Crystal; Functional; Surface energy [J/m²]; Clearing potential [eV]; Mean surface stress [N/m]; Distance to a phase boundary [eV]; Segregation energy [eV]
As in Si(001) under −4% strain exposed to H at Δμ_H = −0.2 eV; r²SCAN; 0.487; -1.02; 1.07; 0.098; -0.883